Simulation summary

Fe4Rh5Zn in No. 123 by GGA-PBEsol -> bulk modulus 222 GPa
Y2ZrZn3 in No. 164 by GGA-PBEsol -> bulk modulus 79 GPa
TiMo2RuN4 in No. 164 by PET-MAD-S 1.6 (machine-learned potential) (remark: doubtful: the cell is unstable against strain in DFT) -> bulk modulus 265 GPa
MnPtCu2 in No. 139 by PET-OMat-S (machine-learned potential) -> bulk modulus 147 GPa
La6CuAuAl6Si4 in No. 189 by PET-OMat-S (machine-learned potential) -> bulk modulus 72 GPa
Sr8Ag in No. 139 by MACE-MPA-0 (machine-learned potential) -> bulk modulus 12 GPa
InAl3BAs5 in No. 160 by GGA-PBEsol -> bulk modulus 73 GPa
Hf2Nb3TiC6 in No. 12 by GGA-PBEsol -> bulk modulus 286 GPa
RuNi4Al5 in No. 83 by MACE-MPA-0 (machine-learned potential) -> bulk modulus 173 GPa
ordered YP0.75Sb0.25 in No. 65 by PET-MAD-S 1.6 (machine-learned potential) -> bulk modulus 76 GPa
Fe3CoNi in P4mm by EAM (force field) -> bulk modulus 134 GPa
Ag2GaAl6 in No. 12 by PET-MAD-S 1.6 (machine-learned potential) (remark: doubtful) -> bulk modulus 94 GPa
Sb2TeSe4 in No. 12 by SevenNet-l3i5+D3(BJ) (machine-learned potential) -> bulk modulus 13 GPa
Au4Ag3In2 in No. 12 by PET-MAD-S 1.6 (machine-learned potential) -> bulk modulus 84 GPa
Ag2TlAsS4 in I222 by PET-MAD-S 1.6 (machine-learned potential) -> bulk modulus 31 GPa
Pb4CdS3Se2 in R3m by SevenNet-0 (machine-learned potential) -> bulk modulus 51 GPa
Au2Cu8Ge in No. 12 by MACE-MPA-0 (machine-learned potential) -> bulk modulus 114 GPa
CdZn2STe2 in No. 21 by GGA-PBEsol -> bulk modulus 59 GPa
Cs2NaTiCl6 in No. 225 by PET-OMat-S (machine-learned potential) -> bulk modulus 20 GPa
ordered Cs2MgSn0.5Si0.5 in No. 38 by GGA-PBEsol -> bulk modulus 12 GPa
SrRh2Al2 in No. 129 by GGA-PBEsol -> bulk modulus 102 GPa
BaAuSn in No. 194 by MACE-MPA-0 (machine-learned potential) -> bulk modulus 33 GPa
Ti2NiSi2 in No. 127 by MACE-MPA-0 (machine-learned potential) -> bulk modulus 167 GPa
CaMgPt2Al in No. 119 by GGA-PBEsol -> bulk modulus 97 GPa
IrZnGa in No. 189 by GGA-PBEsol -> bulk modulus 175 GPa
TiW2Mn in No. 216 by r²SCAN -> bulk modulus 252 GPa
MgScTiS4 in No. 74 by SevenNet-0 (machine-learned potential) -> bulk modulus 68 GPa
La3RhAl3Sn2 in No. 189 by GGA-PBEsol -> bulk modulus 75 GPa
Ca6SeTe4S in C2/m by r²SCAN -> bulk modulus 44 GPa
CuPtSb in No. 64 by MACE-MPA-0 (machine-learned potential) -> bulk modulus 105 GPa
Sr3AlO in No. 221 by GGA-PBEsol -> bulk modulus 43 GPa
MgBi4O8 in No. 2 by MACE-MPA-0 (machine-learned potential) -> bulk modulus 77 GPa